amorphous SiO2 with 4.1 OH per nm², reaction O-H* + HfCp(NMe2)3 → O-Hf(C5H5)(NMe2)2* + HNMe2 (HfCp(NMe2)3 = (cyclopentadienyl)tris(dimethylamido)hafnium) at a full inhibitor layer of acetic acid (bound by AcOH + OH* → C2H3O2* + H2O; 3.4 per nm²), 1.45 nm² cell, gas at 10 Pa | transition-state theory on HSE06-D3(BJ)//r2SCAN+rVV10 (remark: not checked against measurements; an unconfirmed saddle; one patch of a glass that a learned potential made; the slab has a lower form; with estimated vibrations) | activation energy of the reaction from the adsorbed state, from the local Arrhenius slope at 250 °C 0.95 eV | base-10 logarithm of the unimolecular rate constant from the adsorbed state in s⁻¹ at 250 °C 1.1 | log10 of the rate constant of the reverse reaction in s⁻¹ at 250 °C 12.5 | log10 of the probability of reaction per gas-surface collision at 250 °C -11.2